## perovskite SrZrO3 with 2 substitutional Ta_Zr and 1 V_Sr in 8 formula units, most stable configuration found, fully relaxed cell, P1 symmetry
r²SCAN+rVV10 results
remark: not checked against measurements
effective coordination number of Zr: 5.9
largest displacement of Zr from its ideal site: 0.08 Å
mean bond length of Ta: 1.993 Å
shortest bond of Ta: 1.960 Å
effective coordination number of Ta: 6
largest displacement of Ta from its ideal site: 0.03 Å

## oxygen-deficient ferroelectric o-phase ZrO2 (Pca2_1), uncompensated, O-site vacancy fraction 1.56%, coherent with the polar phase's (001) plane at +2% biaxial strain, in its own energetically preferred orientation, Zr32O63 simulation cell
r²SCAN+rVV10 results
effective coordination number of Zr: 6.5
mean bond length of Zr: 2.154 Å
effective coordination number of O: 3.3
mean bond length of O: 2.153 Å

## perovskite BaZrO3 with 2 substitutional In_Zr and 1 V_O in 8 formula units, stress-free orthorhombic cell (Pmm2), most stable ordering examined
r²SCAN+rVV10 results
remark: not checked against measurements; its symmetry isn't settled
effective coordination number of Zr: 6
largest displacement of Zr from its ideal site: 0.03 Å
mean bond length of In: 2.097 Å
shortest bond of In: 2.032 Å
effective coordination number of In: 5
largest displacement of In from its ideal site: 0.07 Å